At the r2SCAN level, the (111) face of HgAu2Zr (Fm-3m, cubic) (differently terminated) shows a surface energy of 1.19 J m-2.

According to r2SCAN, V2BaAs2 (I4/mmm, tetragonal) has a formation enthalpy of -0.88 eV atom⁻¹.

According to the learned potential PET-MAD, at its own relaxed structure and not DFT's, LaOH (Pnma) has an average atomic volume at the MLIP-relaxed geometry of 14.63 Å³/atom, an E_form (relaxed and evaluated with an ML potential) of -2.420 eV atom⁻¹ and an energy above the convex hull after relaxation with a machine-learned potential alone of 15 meV/atom.

According to PET-OMat, on slabs that it relaxed and DFT didn't, Y2O3 (R-3c) has an area-weighted surface energy ⟨γ⟩ from the Wulff construction (MLIP-relaxed slabs, no DFT relaxation) of 1.12 J m-2, an A_hkl/A_total of the dominant {hkl} form in the Wulff construction (MLIP-only slab relaxation) of 61 %, a flatness of the Wulff construction from ML-relaxed slabs without DFT relaxation of 1, an equilibrium morphology elongation from slabs optimized solely with a machine-learned force field of 1.02 and an equilibrium morphology sphericity from slabs optimized solely with a machine learning force field of 0.92.